{"formula": "gaseous HfCp(OH)3⁻", "case": "doublet, anion of: (cyclopentadienyl)trihydroxohafnium", "xc": "ωB97X-D3(BJ)", "remark": "the ion is at best metastable", "smallest O-Hf-O angle [degrees]": 80, "largest O-Hf-O angle [degrees]": 146}